Simulation summary

## HfSiC2 (Pmn21)
PET-MAD-S 1.6 (machine-learned potential) results
remark: without LO-TO splitting
highest zone-center phonon: 897 cm⁻¹